First-principles data

crystal, symmetry, system, theory, remark, result
wurtzite AlN, -, "Hf at the Al position adjacent to Zn at the Al position, most stable geometry for each charge state", DFT (r2SCAN), not checked against measurements, "relaxation volume for q = -1, EF at the VBM 13.0 Å³; V_rel (q = -1, EF = CBM) 6.2 Å³; linear strain dependence of the formation energy under in-plane biaxial tension on (001), defect charge -1, Fermi level pinned at the valence band edge -388 meV/%; minimum ∂E_form/∂ε over orientations, uniaxial tension along [100] with lateral relaxation, charge state -1, Fermi level at Ev -139 meV/%; strain coefficient of the formation energy (tension positive) for uniaxial loading along [100] with free lateral relaxation, most positive over orientations, charge -1, Fermi level at EV -136 meV/%"
monoclinic HfO2, -, "In at the Hf position adjacent to Si at the Hf position, most stable geometry for each charge state", hybrid DFT (HSE06), not checked against measurements, "relaxation volume for q = -1, EF at the VBM 3.2 Å³; V_rel (q = -1, EF = CBM) 3.1 Å³; linear strain dependence of the formation energy under in-plane biaxial tension on (001), defect charge -1, Fermi level pinned at the valence band edge 7 meV/%; dE_f/dε (uniaxial stress ∥ [100], tensile ε > 0, q = -1, EF = E_VBM) -100 meV/%"
cubic BAs, F-43m, "interstitial Au, in the lowest form on its migration path", hybrid DFT (HSE06), not checked against measurements, "relaxation volume for q = +1, EF at the VBM 26.7 Å³; V_rel (q = +1, EF = CBM) 25.6 Å³"
wurtzite GaN, -, "B at the Ga position adjacent to Mn at the Ga position, most stable geometry for each charge state", hybrid DFT (HSE06), not checked against measurements, "relaxation volume for q = +1, EF at the VBM -13.8 Å³; V_rel (q = +1, EF = CBM) -7.7 Å³; linear strain dependence of the formation energy under in-plane biaxial tension on (001), defect charge +1, Fermi level pinned at the valence band edge 198 meV/%; minimum ∂E_form/∂ε over orientations, uniaxial tension along [100] with lateral relaxation, charge state +1, Fermi level at Ev 22 meV/%; strain coefficient of the formation energy (tension positive) for uniaxial loading along [100] with free lateral relaxation, most positive over orientations, charge +1, Fermi level at EV 100 meV/%"
IrSi, "Pnma, orthorhombic", "P interstitial, another low-energy configuration, substitutional P on the Si sublattice with the ejected Si left off-lattice, P with 6 Ir and 2 Si neighbors and 0.06 Å from the closest Si site of the perfect crystal", DFT (r2SCAN), "rough, from a coarse k-mesh", relaxation volume ΔV_rel 13.9 Å³
alpha-quartz SiO2, P3221, "P on Si's site next to Zr on Si's site, in its lowest form at each charge", hybrid DFT (HSE06), not checked against measurements, "relaxation volume for q = +1, EF at the VBM 12.9 Å³; V_rel (q = +1, EF = CBM) 29.8 Å³; linear strain dependence of the formation energy under in-plane biaxial tension on (001), defect charge +1, Fermi level pinned at the valence band edge -45 meV/%; minimum ∂E_form/∂ε over orientations, uniaxial tension along [100] with lateral relaxation, charge state +1, Fermi level at Ev -57 meV/%; strain coefficient of the formation energy (tension positive) for uniaxial loading along [100] with free lateral relaxation, most positive over orientations, charge +1, Fermi level at EV 44 meV/%"
corundum (Al2O3), -, "C at the Al position adjacent to Mg at the Al position, most stable geometry for each charge state", DD-r2SCAN, not checked against measurements, "Ω_rel at q = 0 5.0 Å³; dE_f/dε for biaxial strain in the (001) plane, tension positive, q = 0 -36 meV/%; dE_f/dε for uniaxial stress ∥ [100] (ε > 0 in tension, q = 0, min. over orientations) -26 meV/%; strain derivative of the defect formation energy for uniaxial stress along [100] (tensile strain positive), charge state 0, maximum over defect orientations -4 meV/%"
cubic Y2O3, -, "Zr at the Y position adjacent to interstitial O, most stable geometry for each charge state", hybrid DFT (HSE06), not checked against measurements, "relaxation volume for q = -1, EF at the VBM 0.9 Å³; V_rel (q = -1, EF = CBM) -3.7 Å³; (dE_f/dε_∥)_min over orientations, (001) biaxial strain, tension positive, q = -1, EF = E_VBM -13 meV/%; maximum dE_f/dε over defect orientations for biaxial tensile strain in the (001) plane, q = -1, EF at the VBM -6 meV/%; minimum ∂E_form/∂ε over orientations, uniaxial tension along [110] with lateral relaxation, charge state -1, Fermi level at Ev -27 meV/%; strain coefficient of the formation energy (tension positive) for uniaxial loading along [110] with free lateral relaxation, most positive over orientations, charge -1, Fermi level at EV 23 meV/%"
cubic ZnTe, -, "N at the Te position adjacent to a H interstitial, most stable geometry for each charge state", DFT (r2SCAN), not checked against measurements, "Ω_rel at q = 0 -22.2 Å³; dE_f/dε for biaxial strain in the (001) plane, tension positive, q = 0 63 meV/%; dE_f/dε for uniaxial stress ∥ [110] (ε > 0 in tension, q = 0, min. over orientations) 8 meV/%; strain derivative of the defect formation energy for uniaxial stress along [110] (tensile strain positive), charge state 0, maximum over defect orientations 55 meV/%"
HfZrO4, "Pc, monoclinic", "Y at the Hf position adjacent to a H interstitial, ordered alloy, lowest-energy configuration for each charge state", hybrid DFT (HSE06), not checked against measurements, "Ω_rel at q = 0 8.0 Å³; dE_f/dε for biaxial strain in the (001) plane, tension positive, q = 0 -136 meV/%; strain derivative of the defect formation energy under uniaxial tension along [100], charge state 0 -40 meV/%"
4H-SiC, -, "As at the Si position adjacent to Be at the Si position, most stable geometry for each charge state", hybrid DFT (HSE06), not checked against measurements, "relaxation volume for q = -1, EF at the VBM 0.8 Å³; V_rel (q = -1, EF = CBM) 0.4 Å³; linear strain dependence of the formation energy under in-plane biaxial tension on (001), defect charge -1, Fermi level pinned at the valence band edge 11 meV/%; dE_f/dε (uniaxial stress ∥ [100], tensile ε > 0, q = -1, EF = E_VBM) 4 meV/%"
zinc-blende GaAs, F-43m, "Hf on Ga's site, in its lowest form at each charge", DD-r2SCAN, -, "Ω_rel at q = 0 12.6 Å³; minimum dE_f/dε over defect orientations for biaxial tensile strain in the (001) plane, charge state 0 -77 meV/%; biaxial strain coefficient of the defect formation energy ((001) plane, tensile positive), highest value over all orientations, charge state 0 -49 meV/%; dE_f/dε for uniaxial stress ∥ [110] (ε > 0 in tension, q = 0, min. over orientations) -38 meV/%; strain derivative of the defect formation energy for uniaxial stress along [110] (tensile strain positive), charge state 0, maximum over defect orientations -24 meV/%"
m-ZrO2, -, "Mg at the Zr position adjacent to Ta at the Zr position, most stable geometry for each charge state", DFT (r2SCAN), not checked against measurements, "relaxation volume for q = -1, EF at the VBM -2.9 Å³; V_rel (q = -1, EF = CBM) -3.0 Å³; linear strain dependence of the formation energy under in-plane biaxial tension on (001), defect charge -1, Fermi level pinned at the valence band edge 86 meV/%; dE_f/dε (uniaxial stress ∥ [100], tensile ε > 0, q = -1, EF = E_VBM) -19 meV/%"
zinc-blende InP, "F-43m, cubic", "Sn at the In position, most stable geometry for each charge state", hybrid DFT (HSE06), -, "relaxation volume for q = +1, EF at the VBM 1.4 Å³; V_rel (q = +1, EF = CBM) 15.6 Å³; linear strain dependence of the formation energy under in-plane biaxial tension on (001), defect charge +1, Fermi level pinned at the valence band edge -6 meV/%; dE_f/dε (uniaxial stress ∥ [110], tensile ε > 0, q = +1, EF = E_VBM) -3 meV/%"
BN, F-43m, "Si on B's site next to Si on B's site, in its lowest form at each charge", DD-r2SCAN, not checked against measurements, "Ω_rel at q = 0 14.3 Å³; minimum dE_f/dε over defect orientations for biaxial tensile strain in the (001) plane, charge state 0 -601 meV/%; biaxial strain coefficient of the defect formation energy ((001) plane, tensile positive), highest value over all orientations, charge state 0 -526 meV/%; dE_f/dε for uniaxial stress ∥ [110] (ε > 0 in tension, q = 0, min. over orientations) -328 meV/%; strain derivative of the defect formation energy for uniaxial stress along [110] (tensile strain positive), charge state 0, maximum over defect orientations -202 meV/%"
monoclinic Ga2O3, -, "C at the O position adjacent to Fe at the Ga position, most stable geometry for each charge state", DD-r2SCAN, the pair may not be bound; not checked against measurements, Ω_rel at q = 0 7.1 Å³
V2AlC, "P6_3/mmc, hexagonal", "one N atom captured by the Al monovacancy, N coordinated by 2 Al and 2 V", DFT (r2SCAN), "rough, from a coarse k-mesh", relaxation volume ΔV_rel 0.2 Å³
rhombohedral LaAlO3, R-3c, "Ca on La's site next to Mg on Al's site, in its lowest form at each charge", DD-r2SCAN, "rough, as the host's stress is far from linear; not checked against measurements", "Ω_rel at q = 0 7.6 Å³; dE_f/dε for biaxial strain in the (001) plane, tension positive, q = 0 -110 meV/%; dE_f/dε for uniaxial stress ∥ [100] (ε > 0 in tension, q = 0, min. over orientations) -97 meV/%; strain derivative of the defect formation energy for uniaxial stress along [100] (tensile strain positive), charge state 0, maximum over defect orientations 44 meV/%"
diamond cubic Si, -, "Au at a substitutional site adjacent to interstitial Si, most stable geometry for each charge state", DFT (r2SCAN), -, "relaxation volume for q = -1, EF at the VBM 14.0 Å³; V_rel (q = -1, EF = CBM) 16.8 Å³; linear strain dependence of the formation energy under in-plane biaxial tension on (001), defect charge -1, Fermi level pinned at the valence band edge -107 meV/%; minimum ∂E_form/∂ε over orientations, uniaxial tension along [110] with lateral relaxation, charge state -1, Fermi level at Ev -87 meV/%; strain coefficient of the formation energy (tension positive) for uniaxial loading along [110] with free lateral relaxation, most positive over orientations, charge -1, Fermi level at EV -13 meV/%"
C, Fd-3m, "Al on C's site next to Ge on C's site, in its lowest form at each charge", DFT (r2SCAN), -, "relaxation volume for q = +1, EF at the VBM 17.8 Å³; V_rel (q = +1, EF = CBM) 18.6 Å³; linear strain dependence of the formation energy under in-plane biaxial tension on (001), defect charge +1, Fermi level pinned at the valence band edge -893 meV/%; minimum ∂E_form/∂ε over orientations, uniaxial tension along [110] with lateral relaxation, charge state +1, Fermi level at Ev -591 meV/%; strain coefficient of the formation energy (tension positive) for uniaxial loading along [110] with free lateral relaxation, most positive over orientations, charge +1, Fermi level at EV -290 meV/%"
cuprite Cu2O, -, "Cl at the O position adjacent to an O vacancy, most stable geometry for each charge state", DFT (r2SCAN), not checked against measurements, "relaxation volume for q = +1, EF at the VBM -1.3 Å³; V_rel (q = +1, EF = CBM) 1.6 Å³; (dE_f/dε_∥)_min over orientations, (001) biaxial strain, tension positive, q = +1, EF = E_VBM 1 meV/%; maximum dE_f/dε over defect orientations for biaxial tensile strain in the (001) plane, q = +1, EF at the VBM 3 meV/%; minimum ∂E_form/∂ε over orientations, uniaxial tension along [110] with lateral relaxation, charge state +1, Fermi level at Ev -7 meV/%; strain coefficient of the formation energy (tension positive) for uniaxial loading along [110] with free lateral relaxation, most positive over orientations, charge +1, Fermi level at EV 4 meV/%"
Ta, "Im-3m, cubic", "interstitial P (P(i)) diffusion, at the highest-energy saddle point for 3D diffusion, P coordinated by 8 Ta", DFT (r2SCAN), "rough, from a coarse k-mesh", relaxation volume ΔV_rel 20.5 Å³
Ta2AlC, "P6_3/mmc, hexagonal", "Cl interstitial, Cl at its preferred site, with 2 Ta and 3 Al in its coordination shell", DFT (r2SCAN), "rough, from a coarse k-mesh", relaxation volume ΔV_rel 13.3 Å³
hexagonal La2O3, P-3m1, "interstitial Pd, in the lowest form on its migration path", DFT (r2SCAN), a rival form or path lies close; not checked against measurements, "relaxation volume for q = +2, EF at the VBM 21.7 Å³; V_rel (q = +2, EF = CBM) 22.3 Å³"